DFT results

the reaction SiH4* → SiH3* + H* on Si-terminated NiSi2(111) precovered with 9.5 Cl per nm², 1.15 nm² cell / rev-vdW-DF2 (remark: the surface itself rearranges; the layer rearranges into a higher form than its reference, and a lower one may exist) / breaking Si-H bond distance at the TS 1.85 Å / magnitude of the imaginary frequency at the transition state in the rigid-slab approximation 803 cm-1 / total net Bader charge of the adsorbed species in the TS geometry -0.12 e / ZPE correction to E_a,fwd -0.04 eV
Si3H8* dissociation into SiH3SiH2SiH2* and H* on the Si-terminated (112) surface of tetragonal MoSi2 with 5.6 preadsorbed I atoms per nm², simulation cell of 1.24 nm² in the surface plane / rev-vdW-DF2 (remark: the barrier may be far too high, as the path may not begin at the reactant's lowest pose; the surface itself rearranges; the layer rearranges into a higher form than its reference, and a lower one may exist; the search may have missed a lower arrangement of the layer) / breaking Si-H bond distance at the TS 2.02 Å / magnitude of the imaginary frequency at the transition state in the rigid-slab approximation 713 cm-1 / total net Bader charge of the adsorbed species in the TS geometry -0.37 e / ZPE correction to E_a,fwd -0.06 eV
reaction SiH3CH3* → SiH2CH3* + H* on Si-terminated MnP-type RhSi(011) (axes b < a < c) precovered with 8.8 CH3 per nm², simulation cell of 1.58 nm² in the surface plane / rev-vdW-DF2 (remark: the layer has a lower arrangement that the search missed; the barrier may be too high, as the path starts above the reactants' lowest state; counts from the reactant's rearranged layer; the top may be too high, as its layer is in a higher form than the reactant's; the search may have missed a lower arrangement of the layer) / breaking Si-H bond distance at the TS 1.67 Å / magnitude of the imaginary frequency at the transition state in the rigid-slab approximation 83 cm-1 / total net Bader charge of the adsorbed species in the TS geometry 0.02 e / ZPE correction to E_a,fwd 0.02 eV
the reaction Si2H6* + F* → SiH3SiH2* + HF* on Si-terminated tetragonal WSi2(112) precovered with 14.5 F per nm², 1.24 nm² cell / rev-vdW-DF2 (remark: the layer has a lower arrangement that the search missed; the surface itself rearranges; the layer rearranges into a higher form than its reference, and a lower one may exist; may include a further rebuilding of the surface) / breaking Si-H bond distance at the TS 1.86 Å / transition-state H–F distance for the bond being formed 1.17 Å / magnitude of the imaginary frequency at the transition state in the rigid-slab approximation 880 cm-1 / total net Bader charge of the adsorbed species in the TS geometry -0.16 e / ZPE correction to E_a,fwd -0.09 eV
SiH(CH3)3(ads) → Si(CH3)3(ads) + H(ads) on Mo(110) at an I precoverage of 5.3 nm⁻², simulation cell of 1.12 nm² in the surface plane / rev-vdW-DF2 / breaking Si-H bond distance at the TS 1.75 Å / magnitude of the imaginary frequency at the transition state in the rigid-slab approximation 147 cm-1 / total net Bader charge of the adsorbed species in the TS geometry -0.29 e / ZPE correction to E_a,fwd -0.05 eV
Si2H6* dissociation to SiH3SiH2* + H* on the Ru/Si termination of CsCl-type RuSi(110), O-precovered at 13.4 nm⁻², simulation cell of 0.97 nm² in the surface plane / rev-vdW-DF2 (remark: the layer has a lower arrangement that the search missed; the saddle has no imaginary mode on a rigid slab; the surface itself rearranges; may include a further rebuilding of the surface; DFT didn't follow the whole path) / breaking Si-H bond distance at the TS 2.01 Å / total net Bader charge of the adsorbed species in the TS geometry 0.28 e / ZPE correction to E_a,fwd -0.01 eV
H loss from SiH2I2* to give SiHI2* and H* on the Si-terminated (111) facet of CoSi2 already carrying 6.3 I adatoms per nm², simulation cell of 1.12 nm² in the surface plane / rev-vdW-DF2 (remark: the layer has a lower arrangement that the search missed) / breaking Si-H bond distance at the TS 2.01 Å / magnitude of the imaginary frequency at the transition state in the rigid-slab approximation 982 cm-1 / total net Bader charge of the adsorbed species in the TS geometry -0.43 e / ZPE correction to E_a,fwd -0.13 eV